DFT results

InBr<sub>3</sub> on hydroxylated α-cristobalite SiO<sub>2</sub>(101) with 4.9 Q3 silanols per nm² (molecular adsorbate, areal density 0.61 nm⁻²) was studied in r²SCAN+rVV10, where its minimum In-O distance between adsorbate In and surface O equals 2.23 Å, its shortest O-H···Br hydrogen bond length, from surface H to acceptor Br equals 2.42 Å and its maximum change in Br–In bond length upon adsorption equals 0.050 Å.